sodium niobate (space group Fd-3m, #227), compare: structure by PBEsol against the same structure relaxed again -> energy in PBEsol above the lower structure in its try's report 107 meV per atom